* Sn3TeSe5 [P31m]: PET-MAD-S 1.6 (machine-learned potential) energy of formation -0.36 eV per atom
* cubic BaTiO3, -2% equibiaxial strain in (111): PET-MAD-S 1.6 (machine-learned potential) energy relative to the unstrained cell 12.58 meV/atom, mean in-plane stress, positive in tension -8.142 GPa